Simulation summary

Mg₃Ga₂Se₆ (R3) was studied in r²SCAN, where its a-axis lattice thermal conductivity at 300 K (r2SCAN, phonon BTE) equals 4.38 W m-1 K-1, its BTE-calculated b-direction phonon thermal conductivity κ_ph at 300 K in r2SCAN equals 4.38 W m-1 K-1, its c-axis κ_lat at 300 K from first-principles Boltzmann transport (r²SCAN) equals 4.64 W m-1 K-1, its mean free path above which phonons carry half of the heat at 300 K (Boltzmann transport, r²SCAN) equals 88.4 nm, its isotopically pure average lattice thermal conductivity at 300 K (r2SCAN, BTE) equals 4.54 W m-1 K-1 and its four-phonon contribution to the total scattering rate of heat-carrying phonons at 300 K (BTE, r2SCAN) equals 8.3 %.
BaCu₂SnS₄ (P3₁21) was studied in r2SCAN+rVV10, where its a-axis lattice thermal conductivity at 300 K (r2SCAN, phonon BTE) equals 2.12 W m-1 K-1, its BTE-calculated b-direction phonon thermal conductivity κ_ph at 300 K in r2SCAN equals 2.12 W m-1 K-1, its c-axis κ_lat at 300 K from first-principles Boltzmann transport (r²SCAN) equals 2.06 W m-1 K-1, its mean free path above which phonons carry half of the heat at 300 K (Boltzmann transport, r²SCAN) equals 72.6 nm, its isotopically pure average lattice thermal conductivity at 300 K (r2SCAN, BTE) equals 2.11 W m-1 K-1 and its four-phonon contribution to the total scattering rate of heat-carrying phonons at 300 K (BTE, r2SCAN) equals 8.0 %.
Within r²SCAN, HoFeO3 (Pnma) (remark: without scattering by spins) is found to have an a-axis lattice thermal conductivity at 300 K (r2SCAN, phonon BTE) of 4.87 W m-1 K-1, a BTE-calculated b-direction phonon thermal conductivity κ_ph at 300 K in r2SCAN of 4.59 W m-1 K-1, a c-axis κ_lat at 300 K from first-principles Boltzmann transport (r²SCAN) of 5.11 W m-1 K-1, an isotopically pure average lattice thermal conductivity at 300 K (r2SCAN, BTE) of 4.88 W m-1 K-1 and a lattice thermal conductivity along the most conductive direction at 300 K (BTE, r2SCAN) of 5.11 W m-1 K-1.
Sr₂GaTaO₆ (I4/m) was studied in r²SCAN, where its a-axis lattice thermal conductivity at 300 K (r2SCAN, phonon BTE) equals 4.20 W m-1 K-1, its BTE-calculated b-direction phonon thermal conductivity κ_ph at 300 K in r2SCAN equals 4.20 W m-1 K-1, its c-axis κ_lat at 300 K from first-principles Boltzmann transport (r²SCAN) equals 5.16 W m-1 K-1, its mean free path above which phonons carry half of the heat at 300 K (Boltzmann transport, r²SCAN) equals 3.4 nm, its isotopically pure average lattice thermal conductivity at 300 K (r2SCAN, BTE) equals 4.53 W m-1 K-1 and its four-phonon contribution to the total scattering rate of heat-carrying phonons at 300 K (BTE, r2SCAN) equals 15.5 %.
CaGeO₃ perovskite (Pnma) was studied in r²SCAN, where its a-axis lattice thermal conductivity at 300 K (r2SCAN, phonon BTE) equals 8.86 W m-1 K-1, its BTE-calculated b-direction phonon thermal conductivity κ_ph at 300 K in r2SCAN equals 9.27 W m-1 K-1, its c-axis κ_lat at 300 K from first-principles Boltzmann transport (r²SCAN) equals 8.38 W m-1 K-1, its mean free path above which phonons carry half of the heat at 300 K (Boltzmann transport, r²SCAN) equals 31.8 nm, its isotopically pure average lattice thermal conductivity at 300 K (r2SCAN, BTE) equals 8.94 W m-1 K-1 and its four-phonon contribution to the total scattering rate of heat-carrying phonons at 300 K (BTE, r2SCAN) equals 6.5 %.
MgZnGe₂As₄ (I4̄) was studied in r2SCAN+rVV10, where its a-axis lattice thermal conductivity at 300 K (r2SCAN, phonon BTE) equals 13.58 W m-1 K-1, its BTE-calculated b-direction phonon thermal conductivity κ_ph at 300 K in r2SCAN equals 13.58 W m-1 K-1, its c-axis κ_lat at 300 K from first-principles Boltzmann transport (r²SCAN) equals 14.12 W m-1 K-1, its mean free path above which phonons carry half of the heat at 300 K (Boltzmann transport, r²SCAN) equals 188.0 nm, its isotopically pure average lattice thermal conductivity at 300 K (r2SCAN, BTE) equals 14.05 W m-1 K-1 and its four-phonon contribution to the total scattering rate of heat-carrying phonons at 300 K (BTE, r2SCAN) equals 9.7 %.
K4CdAs2 (R-3m) was studied in r²SCAN, where its a-axis lattice thermal conductivity at 300 K (r2SCAN, phonon BTE) equals 1.15 W m-1 K-1, its BTE-calculated b-direction phonon thermal conductivity κ_ph at 300 K in r2SCAN equals 1.15 W m-1 K-1, its c-axis κ_lat at 300 K from first-principles Boltzmann transport (r²SCAN) equals 1.00 W m-1 K-1, its mean free path above which phonons carry half of the heat at 300 K (Boltzmann transport, r²SCAN) equals 16.6 nm, its isotopically pure average lattice thermal conductivity at 300 K (r2SCAN, BTE) equals 1.10 W m-1 K-1 and its four-phonon contribution to the total scattering rate of heat-carrying phonons at 300 K (BTE, r2SCAN) equals 9.9 %.
Sr₃(BO₃)₂ (R3̄c) was studied in r²SCAN, where its a-axis lattice thermal conductivity at 300 K (r2SCAN, phonon BTE) equals 1.31 W m-1 K-1, its BTE-calculated b-direction phonon thermal conductivity κ_ph at 300 K in r2SCAN equals 1.31 W m-1 K-1, its c-axis κ_lat at 300 K from first-principles Boltzmann transport (r²SCAN) equals 1.27 W m-1 K-1, its mean free path above which phonons carry half of the heat at 300 K (Boltzmann transport, r²SCAN) equals 1.8 nm, its isotopically pure average lattice thermal conductivity at 300 K (r2SCAN, BTE) equals 1.40 W m-1 K-1 and its four-phonon contribution to the total scattering rate of heat-carrying phonons at 300 K (BTE, r2SCAN) equals 24.5 %.
Within r²SCAN, Cr₂F₅ (C2/c) (remark: without scattering by spins) is found to have an a-axis lattice thermal conductivity at 300 K (r2SCAN, phonon BTE) of 2.21 W m-1 K-1, a BTE-calculated b-direction phonon thermal conductivity κ_ph at 300 K in r2SCAN of 4.43 W m-1 K-1, a c-axis κ_lat at 300 K from first-principles Boltzmann transport (r²SCAN) of 4.63 W m-1 K-1, an isotopically pure average lattice thermal conductivity at 300 K (r2SCAN, BTE) of 3.95 W m-1 K-1 and a lattice thermal conductivity along the most conductive direction at 300 K (BTE, r2SCAN) of 5.22 W m-1 K-1.
Y₄CuS₃ (Cmmm) was studied in r²SCAN (remark: without scattering by electrons; metallic, and in good metals electrons carry most of the heat; the lattice part leaves out scattering by electrons, so may be too high), where its a-axis lattice thermal conductivity at 300 K (r2SCAN, phonon BTE) equals 13.38 W m-1 K-1, its BTE-calculated b-direction phonon thermal conductivity κ_ph at 300 K in r2SCAN equals 13.02 W m-1 K-1, its c-axis κ_lat at 300 K from first-principles Boltzmann transport (r²SCAN) equals 13.92 W m-1 K-1, its isotopically pure average lattice thermal conductivity at 300 K (r2SCAN, BTE) equals 13.53 W m-1 K-1 and its lattice thermal conductivity along the most conductive direction at 300 K (BTE, r2SCAN) equals 13.92 W m-1 K-1.
Within r2SCAN+rVV10, NaBeAs (P63/mmc) is found to have an a-axis lattice thermal conductivity at 300 K (r2SCAN, phonon BTE) of 14.90 W m-1 K-1, a BTE-calculated b-direction phonon thermal conductivity κ_ph at 300 K in r2SCAN of 14.90 W m-1 K-1, a c-axis κ_lat at 300 K from first-principles Boltzmann transport (r²SCAN) of 3.17 W m-1 K-1, a mean free path above which phonons carry half of the heat at 300 K (Boltzmann transport, r²SCAN) of 32.9 nm, an isotopically pure average lattice thermal conductivity at 300 K (r2SCAN, BTE) of 10.99 W m-1 K-1 and a four-phonon contribution to the total scattering rate of heat-carrying phonons at 300 K (BTE, r2SCAN) of 30.0 %.
MgIn₂Se₂S₂ (R3̄m) was studied in r2SCAN+rVV10, where its a-axis lattice thermal conductivity at 300 K (r2SCAN, phonon BTE) equals 11.11 W m-1 K-1, its BTE-calculated b-direction phonon thermal conductivity κ_ph at 300 K in r2SCAN equals 11.11 W m-1 K-1, its c-axis κ_lat at 300 K from first-principles Boltzmann transport (r²SCAN) equals 1.63 W m-1 K-1, its mean free path above which phonons carry half of the heat at 300 K (Boltzmann transport, r²SCAN) equals 56.1 nm, its isotopically pure average lattice thermal conductivity at 300 K (r2SCAN, BTE) equals 8.10 W m-1 K-1 and its four-phonon contribution to the total scattering rate of heat-carrying phonons at 300 K (BTE, r2SCAN) equals 13.7 %.
Within r²SCAN, In2Ti2O7 (C2/m) is found to have an a-axis lattice thermal conductivity at 300 K (r2SCAN, phonon BTE) of 6.52 W m-1 K-1, a BTE-calculated b-direction phonon thermal conductivity κ_ph at 300 K in r2SCAN of 5.87 W m-1 K-1, a c-axis κ_lat at 300 K from first-principles Boltzmann transport (r²SCAN) of 6.13 W m-1 K-1, a mean free path above which phonons carry half of the heat at 300 K (Boltzmann transport, r²SCAN) of 47.1 nm, an isotopically pure average lattice thermal conductivity at 300 K (r2SCAN, BTE) of 6.17 W m-1 K-1 and a four-phonon contribution to the total scattering rate of heat-carrying phonons at 300 K (BTE, r2SCAN) of 11.2 %.
Bi₄O₇ (P1̄) was studied in r²SCAN, where its a-axis lattice thermal conductivity at 300 K (r2SCAN, phonon BTE) equals 1.08 W m-1 K-1, its BTE-calculated b-direction phonon thermal conductivity κ_ph at 300 K in r2SCAN equals 0.90 W m-1 K-1, its c-axis κ_lat at 300 K from first-principles Boltzmann transport (r²SCAN) equals 1.41 W m-1 K-1, its mean free path above which phonons carry half of the heat at 300 K (Boltzmann transport, r²SCAN) equals 5.6 nm, its isotopically pure average lattice thermal conductivity at 300 K (r2SCAN, BTE) equals 1.14 W m-1 K-1 and its four-phonon contribution to the total scattering rate of heat-carrying phonons at 300 K (BTE, r2SCAN) equals 22.7 %.
Within r²SCAN, Cs₄FeGa₃S₈ (P1) (remark: without scattering by spins) is found to have an a-axis lattice thermal conductivity at 300 K (r2SCAN, phonon BTE) of 2.99 W m-1 K-1, a BTE-calculated b-direction phonon thermal conductivity κ_ph at 300 K in r2SCAN of 0.57 W m-1 K-1, a c-axis κ_lat at 300 K from first-principles Boltzmann transport (r²SCAN) of 0.52 W m-1 K-1, an isotopically pure average lattice thermal conductivity at 300 K (r2SCAN, BTE) of 1.39 W m-1 K-1 and a lattice thermal conductivity along the most conductive direction at 300 K (BTE, r2SCAN) of 2.99 W m-1 K-1.
In experiments on GaAs (F-43m), the thermal conductivity is 0.46 W/(cm K) (high resistivity) and the thermal conductivity is 46 W/(m K) (typical value). Within r²SCAN, zinc blende GaAs (F4̄3m) is found to have an a-axis lattice thermal conductivity at 300 K (r2SCAN, phonon BTE) of 44.30 W m-1 K-1, a BTE-calculated b-direction phonon thermal conductivity κ_ph at 300 K in r2SCAN of 44.30 W m-1 K-1, a c-axis κ_lat at 300 K from first-principles Boltzmann transport (r²SCAN) of 44.30 W m-1 K-1, a mean free path above which phonons carry half of the heat at 300 K (Boltzmann transport, r²SCAN) of 179.9 nm, an isotopically pure average lattice thermal conductivity at 300 K (r2SCAN, BTE) of 45.34 W m-1 K-1 and a four-phonon contribution to the total scattering rate of heat-carrying phonons at 300 K (BTE, r2SCAN) of 10.0 %.
Within r2SCAN+rVV10, normal spinel MgIn₂S₄ is found to have an a-axis lattice thermal conductivity at 300 K (r2SCAN, phonon BTE) of 7.02 W m-1 K-1, a BTE-calculated b-direction phonon thermal conductivity κ_ph at 300 K in r2SCAN of 7.02 W m-1 K-1, a c-axis κ_lat at 300 K from first-principles Boltzmann transport (r²SCAN) of 7.02 W m-1 K-1, a mean free path above which phonons carry half of the heat at 300 K (Boltzmann transport, r²SCAN) of 140.0 nm, an isotopically pure average lattice thermal conductivity at 300 K (r2SCAN, BTE) of 7.04 W m-1 K-1 and a four-phonon contribution to the total scattering rate of heat-carrying phonons at 300 K (BTE, r2SCAN) of 8.3 %.
KNdTe₂ (R3̄m) was studied in r2SCAN+rVV10, where its a-axis lattice thermal conductivity at 300 K (r2SCAN, phonon BTE) equals 3.44 W m-1 K-1, its BTE-calculated b-direction phonon thermal conductivity κ_ph at 300 K in r2SCAN equals 3.44 W m-1 K-1, its c-axis κ_lat at 300 K from first-principles Boltzmann transport (r²SCAN) equals 1.81 W m-1 K-1, its mean free path above which phonons carry half of the heat at 300 K (Boltzmann transport, r²SCAN) equals 20.2 nm, its isotopically pure average lattice thermal conductivity at 300 K (r2SCAN, BTE) equals 2.96 W m-1 K-1 and its four-phonon contribution to the total scattering rate of heat-carrying phonons at 300 K (BTE, r2SCAN) equals 12.2 %.
As measured, GaSb (F-43m) has a thermal conductivity of 0.35 W/(cm K) (cubic, 298 K) and a thermal conductivity of 0.33 W/(cm K) (zincblende). zinc blende GaSb (F4̄3m) was studied in r2SCAN+rVV10, where its a-axis lattice thermal conductivity at 300 K (r2SCAN, phonon BTE) equals 37.15 W m-1 K-1, its BTE-calculated b-direction phonon thermal conductivity κ_ph at 300 K in r2SCAN equals 37.15 W m-1 K-1, its c-axis κ_lat at 300 K from first-principles Boltzmann transport (r²SCAN) equals 37.15 W m-1 K-1, its mean free path above which phonons carry half of the heat at 300 K (Boltzmann transport, r²SCAN) equals 462.0 nm, its isotopically pure average lattice thermal conductivity at 300 K (r2SCAN, BTE) equals 38.08 W m-1 K-1 and its four-phonon contribution to the total scattering rate of heat-carrying phonons at 300 K (BTE, r2SCAN) equals 22.0 %.
Within r2SCAN+rVV10, 1T-HfS₂ is found to have an a-axis lattice thermal conductivity at 300 K (r2SCAN, phonon BTE) of 18.95 W m-1 K-1, a BTE-calculated b-direction phonon thermal conductivity κ_ph at 300 K in r2SCAN of 18.95 W m-1 K-1, a c-axis κ_lat at 300 K from first-principles Boltzmann transport (r²SCAN) of 2.96 W m-1 K-1, a mean free path above which phonons carry half of the heat at 300 K (Boltzmann transport, r²SCAN) of 90.7 nm, an isotopically pure average lattice thermal conductivity at 300 K (r2SCAN, BTE) of 13.71 W m-1 K-1 and a four-phonon contribution to the total scattering rate of heat-carrying phonons at 300 K (BTE, r2SCAN) of 6.0 %.
Cu₃VS₄ (P4̄3m) was studied in r²SCAN, where its a-axis lattice thermal conductivity at 300 K (r2SCAN, phonon BTE) equals 8.62 W m-1 K-1, its BTE-calculated b-direction phonon thermal conductivity κ_ph at 300 K in r2SCAN equals 8.62 W m-1 K-1, its c-axis κ_lat at 300 K from first-principles Boltzmann transport (r²SCAN) equals 8.62 W m-1 K-1, its mean free path above which phonons carry half of the heat at 300 K (Boltzmann transport, r²SCAN) equals 115.5 nm, its isotopically pure average lattice thermal conductivity at 300 K (r2SCAN, BTE) equals 8.70 W m-1 K-1 and its four-phonon contribution to the total scattering rate of heat-carrying phonons at 300 K (BTE, r2SCAN) equals 11.0 %.
Ge3SiO8 (P3221) was studied in r²SCAN, where its a-axis lattice thermal conductivity at 300 K (r2SCAN, phonon BTE) equals 3.62 W m-1 K-1, its BTE-calculated b-direction phonon thermal conductivity κ_ph at 300 K in r2SCAN equals 3.62 W m-1 K-1, its c-axis κ_lat at 300 K from first-principles Boltzmann transport (r²SCAN) equals 8.70 W m-1 K-1, its mean free path above which phonons carry half of the heat at 300 K (Boltzmann transport, r²SCAN) equals 48.9 nm, its isotopically pure average lattice thermal conductivity at 300 K (r2SCAN, BTE) equals 5.41 W m-1 K-1 and its four-phonon contribution to the total scattering rate of heat-carrying phonons at 300 K (BTE, r2SCAN) equals 24.0 %.
Within r²SCAN, Ca2ZnO3 (Cmc21) is found to have an a-axis lattice thermal conductivity at 300 K (r2SCAN, phonon BTE) of 7.82 W m-1 K-1, a BTE-calculated b-direction phonon thermal conductivity κ_ph at 300 K in r2SCAN of 8.87 W m-1 K-1, a c-axis κ_lat at 300 K from first-principles Boltzmann transport (r²SCAN) of 17.74 W m-1 K-1, a mean free path above which phonons carry half of the heat at 300 K (Boltzmann transport, r²SCAN) of 36.5 nm, an isotopically pure average lattice thermal conductivity at 300 K (r2SCAN, BTE) of 11.68 W m-1 K-1 and a four-phonon contribution to the total scattering rate of heat-carrying phonons at 300 K (BTE, r2SCAN) of 5.0 %.
Within r2SCAN+rVV10, In₂SbAs (I4̄2d) (remark: without scattering by electrons) is found to have an a-axis lattice thermal conductivity at 300 K (r2SCAN, phonon BTE) of 12.68 W m-1 K-1, a BTE-calculated b-direction phonon thermal conductivity κ_ph at 300 K in r2SCAN of 12.68 W m-1 K-1, a c-axis κ_lat at 300 K from first-principles Boltzmann transport (r²SCAN) of 12.13 W m-1 K-1, an isotopically pure average lattice thermal conductivity at 300 K (r2SCAN, BTE) of 12.52 W m-1 K-1 and a lattice thermal conductivity along the most conductive direction at 300 K (BTE, r2SCAN) of 12.68 W m-1 K-1.